r2SCAN run on Sb4V5 (space group I4/m), spin polarisation off finished: incompressibility = 87 GPa
r2SCAN+rVV10 run on YTi2Ga4 (space group I4/mmm) finished: incompressibility = 105 GPa
r2SCAN run on BHf4N3 (space group Pm-3m) finished: incompressibility = 251 GPa
r2SCAN run on delta-O3U finished: incompressibility = 162 GPa